## hexagonal ordered W0.5Mo0.5O2 in P-6m2, no. 187
rev-vdW-DF2 results
bulk modulus: 105 GPa

## cubic W in Fm-3m, no. 225
EAM (force field) results
remark: doubtful: the cell is unstable against strain in DFT
bulk modulus: 594 GPa
expt.: W (bcc, Im-3m): bulk modulus = 323.2 GPa

## rhombohedral ordered PbS0.5Se0.5 in R-3m, no. 166
DFT-PBEsol results
bulk modulus: 57 GPa

## MgZnO2 in P3m1
rigid-ion Morse (force field) results
bulk modulus: 134 GPa

## monoclinic Sn4Ge2Se3Te3 in P2/m, no. 10
DFT (LDA) results
bulk modulus: 56 GPa

## monoclinic Pt3Cd3Sn2 in Pm, no. 6
PET-OMAD-S (machine-learned potential) results
bulk modulus: 92 GPa

## trigonal Cu2InGaO4 in P-3m1, no. 164
DFT-PBE results
bulk modulus: 130 GPa

## cubic Pd3Sn in Pm-3m, no. 221, on the lattice of Ti3Sn
DFT-PBEsol results
remark: doubtful: differences from other cells or methods may come from unequal k-meshes, smearings or other settings
bulk modulus: 100 GPa